First-principles data

With PET-MAD-S 1.6 (machine-learned potential), we obtain for ordered ZrSi0.5Ge0.5 [No. 47] (remark: without LO-TO splitting) an ω_max(Γ) of 308 cm^-1.

With DFT (LDA), we obtain for Sr2HfPbO6 [No. 83] a calculated energy band gap of 1.24 eV.

Calculations on TaB [Fm-3m] (on the lattice of TaC) with DFT-r2SCAN yield a calculated energy band gap of 0.00 eV. Experiment gives unstrained TaB (Cmcm) a band gap of 0 eV (a metal, no gap).

Calculations on antiperovskite Ti3TlN with DFT-PBE yield a unit-cell edge length a of 4.212 Å, a mass density of 8.046 g/cc and a mean nearest-neighbor separation of 2.280 Å. Measurements on it find a = 4.191 Å (perovskite).